Cu2GaInS4 [I-42m, #121] | HSE | onset of strong absorption (10 per μm) 2.748 eV | reflectance at 589 nm 22.42 % | refractive index at 589 nm 2.774 | extinction coefficient at 589 nm 0.243 | refractive index at 193 nm 2.496 | extinction coefficient at 193 nm 1.553
SiNH6F [R3m], at 1 GPa | r2SCAN+D3(BJ) | onset of strong absorption (10 per μm) 7.111 eV | reflectance at 589 nm 5.225 % | refractive index at 589 nm 1.593 | extinction coefficient at 589 nm 0.000 | refractive index at 193 nm 1.922 | extinction coefficient at 193 nm 0.022
CdI2-type SiS2 [P-3m1] | mBEEF | onset of strong absorption (10 per μm) 4.253 eV | reflectance at 589 nm 21.34 % | refractive index at 589 nm 2.717 | extinction coefficient at 589 nm 0.000 | refractive index at 193 nm 3.479 | extinction coefficient at 193 nm 1.572
BaF6Zr [Fm-3m, #225], -2.25% biaxial strain in the (110) plane, other dimensions held | r²SCAN | onset of strong absorption (10 per μm) 8.216 eV | reflectance at 589 nm 2.716 % | refractive index at 589 nm 1.395 | extinction coefficient at 589 nm 0.000 | refractive index at 193 nm 1.530 | extinction coefficient at 193 nm 0.000
NiO6Ta2 [Cmmm, #65] | PBE0 (remark: not the ground state) | onset of strong absorption (10 per μm) 5.137 eV | reflectance at 589 nm 13.47 % | refractive index at 589 nm 2.159 | extinction coefficient at 589 nm 0.000 | refractive index at 193 nm 2.834 | extinction coefficient at 193 nm 0.620
SnGe3Se3Te [Amm2], +2% biaxial strain in the (100) plane, other dimensions held | mBJ | onset of strong absorption (10 per μm) 1.119 eV | reflectance at 589 nm 62.16 % | refractive index at 589 nm 5.047 | extinction coefficient at 589 nm 4.096 | refractive index at 193 nm 1.085 | extinction coefficient at 193 nm 1.971
BiLi3O4 [I-43m, #217], on the lattice of Li3NbO4 | GGA-PBEsol | onset of strong absorption (10 per μm) 2.118 eV | reflectance at 589 nm 20.36 % | refractive index at 589 nm 2.549 | extinction coefficient at 589 nm 0.455 | refractive index at 193 nm 2.903 | extinction coefficient at 193 nm 0.454
Al2Cl2SSe [Pm, #6], -2.4% uniaxial strain along [010] | GW (G0W0 from HSE06) | onset of strong absorption (10 per μm) 6.637 eV | reflectance at 589 nm 9.808 % | refractive index at 589 nm 1.912 | extinction coefficient at 589 nm 0.000 | refractive index at 193 nm 2.530 | extinction coefficient at 193 nm 0.072
AlKO4Si [I-4, #82], -1.5% biaxial strain in the (001) plane | HSE | onset of strong absorption (10 per μm) 8.491 eV | reflectance at 589 nm 3.703 % | refractive index at 589 nm 1.476 | extinction coefficient at 589 nm 0.000 | refractive index at 193 nm 1.583 | extinction coefficient at 193 nm 0.000; vs measured: unstrained AlKO4Si (kalsilite, P63): refractive index = 1.54 (at 589 nm, single listed value)
K2Au2HfTe4 [C222] | r2SCANh | onset of strong absorption (10 per μm) 2.196 eV | reflectance at 589 nm 31.67 % | refractive index at 589 nm 3.538 | extinction coefficient at 589 nm 0.339 | refractive index at 193 nm 2.145 | extinction coefficient at 193 nm 1.438
Föppl-structure LiO | r²SCAN | onset of strong absorption (10 per μm) 4.868 eV | reflectance at 589 nm 7.886 % | refractive index at 589 nm 1.781 | extinction coefficient at 589 nm 0.000 | refractive index at 193 nm 1.514 | extinction coefficient at 193 nm 0.172
Sr2TeSe2 [I4/mmm] | PBE0 | onset of strong absorption (10 per μm) 3.168 eV | reflectance at 589 nm 20.98 % | refractive index at 589 nm 2.690 | extinction coefficient at 589 nm 0.000 | refractive index at 193 nm 1.942 | extinction coefficient at 193 nm 1.626
AsLi3O4 [P-43n, #218], -1.5% biaxial strain in the (001) plane | HSE | onset of strong absorption (10 per μm) 6.939 eV | reflectance at 589 nm 6.025 % | refractive index at 589 nm 1.651 | extinction coefficient at 589 nm 0.000 | refractive index at 193 nm 1.926 | extinction coefficient at 193 nm 0.001
CaLaBiZrO6 [R3] | r²SCAN | onset of strong absorption (10 per μm) 4.354 eV | reflectance at 589 nm 14.62 % | refractive index at 589 nm 2.238 | extinction coefficient at 589 nm 0.000 | refractive index at 193 nm 2.442 | extinction coefficient at 193 nm 1.706
GaO6Y3 [Cmc21, #36], at 5 GPa | GGA-PBEsol | onset of strong absorption (10 per μm) 4.796 eV | reflectance at 589 nm 13.10 % | refractive index at 589 nm 2.135 | extinction coefficient at 589 nm 0.000 | refractive index at 193 nm 2.619 | extinction coefficient at 193 nm 0.704
CaO2Sn [Pmmn, #59] | HSE | onset of strong absorption (10 per μm) 1.326 eV | reflectance at 589 nm 8.855 % | refractive index at 589 nm 1.156 | extinction coefficient at 589 nm 0.652 | refractive index at 193 nm 2.125 | extinction coefficient at 193 nm 0.924
Al2As3Ga2N [P-4m2, #115], +0.75% biaxial strain in the (001) plane | GGA-PBEsol | onset of strong absorption (10 per μm) 1.484 eV | reflectance at 589 nm 31.84 % | refractive index at 589 nm 3.411 | extinction coefficient at 589 nm 0.750 | refractive index at 193 nm 1.318 | extinction coefficient at 193 nm 2.600
AlIn4P4Sb [Imm2, #44] | MGGAC | onset of strong absorption (10 per μm) 2.921 eV | reflectance at 589 nm 27.68 % | refractive index at 589 nm 3.213 | extinction coefficient at 589 nm 0.141 | refractive index at 193 nm 1.517 | extinction coefficient at 193 nm 2.488
BaO12Sc2Te4 [P-1, #2], -1.2% uniaxial strain along [100] | GGA-PBEsol | onset of strong absorption (10 per μm) 3.663 eV | reflectance at 589 nm 14.78 % | refractive index at 589 nm 2.249 | extinction coefficient at 589 nm 0.000 | refractive index at 193 nm 1.969 | extinction coefficient at 193 nm 1.373
HNaO [P4/nmm, #129] | HSE06+D3 | onset of strong absorption (10 per μm) 6.330 eV | reflectance at 589 nm 3.201 % | refractive index at 589 nm 1.436 | extinction coefficient at 589 nm 0.000 | refractive index at 193 nm 1.570 | extinction coefficient at 193 nm 0.160; vs measured: HNaO (orthorhombic, Cmcm): refractive index = 1.47 (at 589 nm, middle principal value)
AlGeP [P3m1, #156] | rSCAN | onset of strong absorption (10 per μm) 2.526 eV | reflectance at 589 nm 32.28 % | refractive index at 589 nm 3.629 | extinction coefficient at 589 nm 0.093 | refractive index at 193 nm 1.309 | extinction coefficient at 193 nm 2.834
Cd2MgO5Zn2 [F222, #22] | SG4 | onset of strong absorption (10 per μm) 2.107 eV | reflectance at 589 nm 14.42 % | refractive index at 589 nm 2.091 | extinction coefficient at 589 nm 0.468 | refractive index at 193 nm 2.016 | extinction coefficient at 193 nm 0.611
chalcopyrite-type CuN2P, -1.6% uniaxial strain along [001] | r²SCAN | onset of strong absorption (10 per μm) 3.522 eV | reflectance at 589 nm 18.98 % | refractive index at 589 nm 2.544 | extinction coefficient at 589 nm 0.000 | refractive index at 193 nm 2.182 | extinction coefficient at 193 nm 0.988
N2TeZr2 [Immm, #71], +3% biaxial strain in the (001) plane | GGA-PBEsol | onset of strong absorption (10 per μm) 2.165 eV | reflectance at 589 nm 37.63 % | refractive index at 589 nm 4.124 | extinction coefficient at 589 nm 0.440 | refractive index at 193 nm 2.008 | extinction coefficient at 193 nm 1.773
MoO4Zn [P2/c, #13] | r²SCAN | onset of strong absorption (10 per μm) 3.161 eV | reflectance at 589 nm 21.60 % | refractive index at 589 nm 2.737 | extinction coefficient at 589 nm 0.000 | refractive index at 193 nm 1.920
B2GeMgO6 [R-3, #148] | DD-RSH-CAM | onset of strong absorption (10 per μm) 9.778 eV | reflectance at 589 nm 5.783 % | refractive index at 589 nm 1.633 | extinction coefficient at 589 nm 0.000 | refractive index at 193 nm 1.730 | extinction coefficient at 193 nm 0.000
Mg2O5W [Cmcm, #63] | mTASK | onset of strong absorption (10 per μm) 4.451 eV | reflectance at 589 nm 10.78 % | refractive index at 589 nm 1.978 | extinction coefficient at 589 nm 0.000 | refractive index at 193 nm 1.285 | extinction coefficient at 193 nm 1.097
BaNb2O9Sb2 [I4/mmm, #139] | HSE06+D3(BJ) | onset of strong absorption (10 per μm) 4.271 eV | reflectance at 589 nm 18.05 % | refractive index at 589 nm 2.478 | extinction coefficient at 589 nm 0.000 | refractive index at 193 nm 2.635 | extinction coefficient at 193 nm 1.739
Ca2As2O7 [P-1] | GGA-PBEsol | onset of strong absorption (10 per μm) 4.472 eV | reflectance at 589 nm 9.427 % | refractive index at 589 nm 1.886 | extinction coefficient at 589 nm 0.000 | refractive index at 193 nm 1.944 | extinction coefficient at 193 nm 0.543
orthorhombic GeTe, at 2 GPa | mBEEF (remark: doubtful: so small a gap may close between the k-points) | onset of strong absorption (10 per μm) 0.400 eV | reflectance at 589 nm 80.62 % | refractive index at 589 nm 2.896 | extinction coefficient at 589 nm 6.678 | refractive index at 193 nm 1.877 | extinction coefficient at 193 nm 1.725; vs measured: GeTe (R3m) at ambient pressure: refractive index = 6
F14In2SbSc3 [Imm2, #44] | N12-SX | onset of strong absorption (10 per μm) 5.595 eV | reflectance at 589 nm 6.836 % | refractive index at 589 nm 1.708 | extinction coefficient at 589 nm 0.000 | refractive index at 193 nm 2.090 | extinction coefficient at 193 nm 0.917
AgAlS2 [R3m, #160] | r²SCAN | onset of strong absorption (10 per μm) 3.203 eV | reflectance at 589 nm 23.21 % | refractive index at 589 nm 2.860 | extinction coefficient at 589 nm 0.002 | refractive index at 193 nm 2.817 | extinction coefficient at 193 nm 1.854; vs measured: AgAlS2 (chalcopyrite, I-42d): refractive index = 2.3